r2SCAN+rVV10 run on Hf-doped wurtzite Al0.75Sc0.25N with Hf on 6.25% of cation sites and charge-compensating vacancies on 2.08% of cation sites, (0001) film at -3% biaxial strain, one quasi-random Al32Sc12Hf3N48 cell, uniform polarization reversal through the layered hexagonal structure finished: volume per cation site (at the transition state) = 20.54 Å³, c/a ratio (at the transition state) = 1.481, calculated band gap (at the transition state) = 2.21 eV
rev-vdW-DF2 run on elementary step Al(CH3)F* → Al(CH3)* + F* on D0₂₃-type ZrAl3(110) with Al termination (remark: this method puts whole depositions too far uphill) finished: reaction energy (each species adsorbed separately) = 0.18 eV
HSE06 on r2SCAN geometries run on a-InGaZnO (In:Ga:Zn = 2:3:1), Ga atom (bonded to 4 O; 3.89 Å from the defect) at an O vacancy (charge +2; the missing O was bonded to 2 In, 1 Ga and 1 Zn; nearest metals In at 2.3 Å, Zn at 2.3 Å, In at 2.9 Å, Ga at 2.9 Å and Ga at 3.4 Å) (remark: such values missed their lab check; a learned potential made the glass) finished: quadrupole coupling C_Q of ⁷¹Ga = -17.3 MHz
optB88-vdW//rev-vdW-DF2 run on reaction Al(N(CH3)2)2(Me-amd)* → Al(N(CH3)2)(Me-amd)* + N(CH3)2* on Al-terminated Ni2Al3(10-11), Me-amd: N,N'-dimethylacetamidinate (remark: the same calculation in rev-vdW-DF2 missed its lab check; the barrier may be far too high, as the path may not begin at the reactant's lowest pose) finished: activation barrier from the adsorbed reactant = 0.93 eV, energy of the transition state relative to the gas-phase reactant = -2.40 eV
RPBE//rev-vdW-DF2 run on SiH2Cl2(ad) → SiH2Cl(ad) + Cl(ad) on Co/Si-terminated CoSi(100) precovered with 13.7 × 10¹⁴ Si atoms/cm², 1.17 nm² cell (remark: it binds differently on the clean surface) finished: energy of the transition state less that on the clean surface, both relative to the gas = 1.31 eV
r2SCAN+rVV10 run on substrate-free Hf0.5Zr0.5O2 film 6 cation layers thick, cut parallel to the (-111) plane of the monoclinic P21/c crystal, Hf and Zr in alternate planes, bare, doped with 1 Ca for Hf and 1 O vacancy per 44 Å² cell, dopants in the outermost cation layer (remark: not checked against measurements) finished: mean effective coordination number of Ca = 4.9, mean bond length of Ca = 2.305 Å, mean Bader charge of Ca = 1.61 e, shortest distance from Ca to O vacancy = 2.07 Å, mean change in the bond vectors far from the dopants = 0.01 Å
r2SCAN+rVV10 + harmonic transition-state theory on rescaled r2SCAN geometries and vibrations run on TiSi (Pnma), Ar migration by the interstitial mechanism, in the fastest direction, along [010], under 1 bar of Ar, as if the solution stayed dilute and no compound formed (remark: not checked against measurements; the small cell strains the interstitial, raising its energy; the small cell strains the saddle, raising its energy; one hop wasn't confirmed by a DFT saddle, so a barrier may be higher) finished: log10 of the permeability in atoms/(m s) (100 °C) = -142.0, log10 of the permeability in atoms/(m s) (400 °C) = -71.9, log10 of the permeability in atoms/(m s) (800 °C) = -39.4
r2SCAN molecular dynamics run on OH-bearing amorphous InGaZnO4 in reconstructed form, with HF added at 3.4 per nm², recoil ejection of Zn from the surface, kick along the outward normal to the Zn atom, which has 3 Zn-O and 1 Zn-F bonds to the surface and lies 1.29 Å below the highest atom, 1.16 nm² cell at 0 K, one trajectory after a recoil of 10.38 eV (remark: may be off, as the trajectory didn't conserve energy well; a learned potential made the glass) finished: angle of its flight from the normal (as the ZnF(OH) comes clear) = 14 degrees, kinetic energy of its lateral motion (as the ZnF(OH) comes clear) = 0.04 eV, kinetic energy of its rotation and vibration (as the ZnF(OH) comes clear) = 1.77 eV, kinetic energy of the slab (as the ZnF(OH) comes clear) = 1.57 eV, largest displacement in the slab (as the ZnF(OH) comes clear) = 1.55 Å
r2SCAN + a Boltzmann size-effect model run on AlNi2Lu2 (Immm), (100) top surface, current in that plane and perpendicular to [010], single crystal with fully diffuse surfaces (remark: not checked against measurements; its bulk resistivity comes from a calculation that missed its lab check) finished: square-wire resistivity at 295 K (5 nm wide) = 43.8 μΩ cm, square-wire resistivity at 295 K (10 nm wide) = 32.7 μΩ cm, square-wire resistivity at 295 K (20 nm wide) = 27.2 μΩ cm
r2SCAN-D4//ωB97X-D3(BJ) run on gas-phase protolysis ScCp2Cl + HCOOH → Sc(HCOO)Cp2 + HCl (remark: the same calculation in ωB97M-V missed its lab check on transition metals' reaction enthalpies) finished: reaction enthalpy at 298 K = -33.0 kJ/mol
LAK with a full core hole on r2SCAN geometries run on a-InGaZnO (In:Ga:Zn = 4:1:1), O atom (neighbours Ga at 1.85 Å (which has 4 O), In at 2.02 Å (5 O), In at 2.09 Å (5 O)), defect-free, quenched sample 6, rearranged to a lower form, 1 eV broadening, energy scale calibrated to ZnO's measured peak (remark: such values missed their lab check; a learned potential made the glass) finished: onset of the O K-edge absorption (where the cross-section reaches 0.25 Mb) = 531.86 eV, centroid of the O K-edge absorption (over 528 to 548 eV) = 538.55 eV, peak energy of the O K-edge absorption (1st of 3 peaks) = 534.4 eV, peak energy of the O K-edge absorption (2nd of 3 peaks) = 537.2 eV, peak energy of the O K-edge absorption (3rd of 3 peaks) = 545.6 eV
DD-r2SCAN run on α-Al2O3, Nb(Al), net spin 2 μB at charge 0 and 3 μB at charge -1 finished: mass-weighted displacement ΔQ between the charge states (0/-1) = 1.02 amu^½ Å, largest displacement of an atom between the charge states (0/-1) = 0.07 Å
r2SCAN on HSE06 geometries run on ZrHfO4 (Pc), La(Zr)-F(O) pair, polar orthorhombic phase, Hf and Zr in alternate (001) planes, charge -1, spin 1/2, on the O site with 1 Hf and 2 Zr at a mean 2.11 Å, about C1 symmetry, nucleus: Hf with 7 O at 2.06 to 2.23 Å, 3.38 Å from the atom with the most spin (remark: this charge is never the stable one) finished: net spin on the atom (in its Voronoi cell) = 0.024 electrons
r2SCAN-D4/SMD//B3LYP-D4 with no outer waters run on the aqueous conversion of [Ga(C9H6NO)(H2O)4]²⁺ (octahedral, singlet, ligand bound by 1 phenolic O and 1 ring N) to [Ga(C9H7NO)(OH)(H2O)4]²⁺ (octahedral, singlet, ligand bound by 1 phenolic O, protonated at ring N), balanced by liquid water; ligand, in any protonation state: 8-hydroxyquinolinate (remark: not checked against measurements) finished: standard Gibbs energy change at 25 °C = 18.7 kJ/mol
r2SCAN+rVV10 run on siloxane-bridged α-quartz SiO2(0001), bare, O atom (bonded to C and Al, and to Si of the surface) of intact adsorbed AlMe2(OiPr), coverage 0.70 per nm² finished: bond length O-C = 1.45 Å, bond length O-Al = 1.81 Å, bond length O-Si (to the surface) = 1.87 Å, height above the adsorbate-free surface's top heavy atom = 1.5 Å
TASK run on O on N's site with added H near the interface of Si3N4 on the polar faces of Al0.25Ga0.75N, 4.1 Å into the Al0.25Ga0.75N from interface 1, the metal face, (0001), of Al0.25Ga0.75N against Si3N4 (remark: one site in one model; a metastable level in HSE06; the passivant doesn't stay bonded at the defect; its depth differs with its charge; the same calculation in HSE06 missed its lab check) finished: transition level above valence band of Al0.25Ga0.75N (+2/+1) = 2.75 eV
r2SCAN run on P21/c Hf0.5Zr0.5O2 co-doped with 6.25% Al on the cation sublattice and 3.12% F on the anion sublattice, stress-free, one quasi-random Hf15Zr15Al2O62F2 cell finished: mean static permittivity (at fixed strain) = 18.5, lowest principal static permittivity (at fixed strain) = 15.5, middle principal static permittivity (at fixed strain) = 19.8, highest principal static permittivity (at fixed strain) = 20.3
rev-vdW-DF2 run on solid Zr2(C6H15NSi)2(NMe2)4 (C6H15NSi has SMILES CC[Si]([N-2])(CC)CC), molecular crystal, space group P21/c, 2 formula units per primitive cell, hypothetical packing copied from the Ti analogue (remark: this method missed its lab check on differences between like compounds; melting and decomposition are ignored; this method overstates metal-organics' vapor pressures, on average over tenfold; this functional's sublimation energies depend on the pseudopotentials) finished: log10 of the vapor pressure in Pa (25 °C) = -7.0, log10 of the vapor pressure in Pa (150 °C) = 0.5, log10 of the vapor pressure in Pa (200 °C) = 2.4, log10 of the vapor pressure in Pa (250 °C) = 3.9, sublimation temperature at a vapor pressure of 1 Torr = 466 K
harmonic transition-state theory on rev-vdW-DF2 run on SiH2Br* → SiHBr* + H* on Si-terminated HfSi(210) (b < c < a) (remark: this method missed its lab check on barriers) finished: log10 of the forward rate constant in s⁻¹ (200 °C) = 9.6, log10 of the forward rate constant in s⁻¹ (300 °C) = 10.2, log10 of the forward rate constant in s⁻¹ (400 °C) = 10.6, log10 of the backward rate constant in s⁻¹ (300 °C, per site at unit coverages) = 10.4
HSE06 run on hexagonal La2O3, O(i)-Zr(La) pair, charge +2, spin 1/2, about C1 symmetry, nucleus: O with 4 La at 2.36 to 2.45 Å, 3.78 Å from the atom with the most spin finished: net p spin on the atom (in its PAW sphere) = 0.019 electrons
r2SCAN run on AlTi (P4/mmm), L10 structure, in uniaxial strain normal to (110), lateral lattice held finished: longitudinal modulus (at small strain) = 213 GPa
r2SCAN-D4//ωB97X-D3(BJ) run on gas-phase reaction SiF4 + CH3C(O)OH → SiF3OC(CH3)(O) + HF (remark: the same calculation in ωB97M-V missed its lab check on activation energies; the saddle lies below the separated products; part of the path wasn't followed, so the barrier may be higher) finished: activation enthalpy at 298 K (from separated reactants, singlet path) = 26.8 kJ/mol
LDA run on wurtzite AlN alloyed with Mg and Si at 8.33% and 8.33% of the cation sites, respectively, (0001) film at +2% biaxial strain, one quasi-random Al40Mg4Si4N48 cell, uniform polarization reversal through the layered hexagonal structure (remark: not checked against measurements) finished: switching barrier = 241.5 meV per formula unit, energy of the reversed state relative to the start, with the dopants left in place = 2.1 meV per formula unit, spontaneous polarization (half the charge switched along c) = 126.1 μC/cm²
rev-vdW-DF2 run on reaction Rh(Me-amd)(CO)2* → Rh(CO)2* + Me-amd* on Rh(111) precovered with 10.2 O per nm², 1.57 nm² cell, Me-amd: N,N'-dimethylacetamidinate (remark: this method missed its lab check on clean surfaces' barriers; DFT didn't follow the whole path; it binds differently on the clean surface) finished: energy of the transition state less that on the clean surface, both relative to the gas = 2.52 eV
r2SCAN run on rock-salt MgO, Li(Mg)-F(O) pair, charge 0 (remark: such values missed their lab check) finished: initial-state O 1s binding-energy shift from the perfect crystal (mean over 4 atoms 2.4 Å from the defect's centre) = -0.31 eV, initial-state O 1s binding-energy shift from the perfect crystal (one atom 3.2 Å from the defect's centre) = -0.37 eV
RPBE//rev-vdW-DF2 run on the reaction Mo(PF3)2* → Mo(PF3)* + PF3* on Si-terminated Mo5Si3(110) (remark: an earlier saddle may be higher) finished: activation barrier from the adsorbed reactant = 1.84 eV
HSE06 run on bixbyite In2O3 (Ia-3), interstitial N, net spin 1 μB at charge +4 and 0 μB at charge +3, in a metastable form at charge +3 (remark: the same atoms are lower as another defect; from an extrapolated curve; such barriers missed their lab check, and real ones can be far lower) finished: classical capture barrier from the configuration-coordinate curves (electron capture at charge +4) = 0.03 eV, Marcus capture barrier (electron capture at charge +4) = 0.04 eV
r2SCAN run on amorphous In-Zn oxide (In:Zn = 1:5), In atom (bonded to 4 O and 1 H; to 5 O without the defect; 1.87 Å from the defect) at interstitial H (charge -1; as H on metal; nearest metals Zn at 1.7 Å, In at 1.9 Å, Zn at 2.7 Å, Zn at 2.8 Å and Zn at 3.0 Å) (remark: not checked against measurements; a learned potential made the glass; usually not the lowest form at this charge; includes a lasting rearrangement of the glass; without the cell's charged background, about 0.2 eV higher per unit of positive charge; with the core hole its sign may differ) finished: initial-state In 1s binding-energy shift (relative to its element's mean in the defect-free film) = 0.05 eV, initial-state In 1s binding-energy shift (relative to the same atom without the defect) = -0.21 eV
HSE06 on r2SCAN geometries run on InGaZnO4 (space group R3m) doped with 1.4×10²¹ cm⁻³ As on 11.1% of the Zn sites, crystal with Ga and Zn in separate layers, periodic array of neutral dopants, at the undoped r2SCAN lattice, site symmetry 1, no spin-orbit coupling (remark: not checked against measurements; another form is close in energy, and other methods may prefer it) finished: shift on doping of the lowest level into which the conduction band edge splits = -2.036 eV, spectral weight of the lowest level into which the conduction band edge splits = 15 %, shift on doping of the second-lowest level into which the conduction band edge splits = 0.081 eV, spectral weight of the second-lowest level into which the conduction band edge splits = 82 %
PBEsol run on Sb diffusing along the (11-22)[1-100] STGB of hcp Ru (remark: the same calculation in r2SCAN missed its lab check) finished: activation energy including any defect formation (along [1-100]) = 4.17 eV, activation energy including any defect formation (along [11-2-3]) = 3.76 eV, activation energy in the easiest direction minus the bulk's = -1.25 eV, activation energy in the easiest direction minus the bulk's, plus the segregation energy = -1.81 eV
harmonic transition-state theory on rev-vdW-DF2 run on elementary step HCOOH* → COOH* + H* on EtCp-covered Ir(211) (1.6 EtCp nm⁻²), 1.82 nm² cell (remark: this method missed its lab check on clean surfaces' barriers; any barrier to entering the layer is left out) finished: log10 of the reaction probability per collision from the gas (300 °C, if the layer doesn't block it) = 0.0
rev-vdW-DF2 run on scission of surface-bound Hf(NH3)F into surface-bound HfF and NH3 on the Hf/N termination of HfN(100) (remark: this method puts whole depositions too far uphill) finished: reaction energy (each species adsorbed separately) = 0.11 eV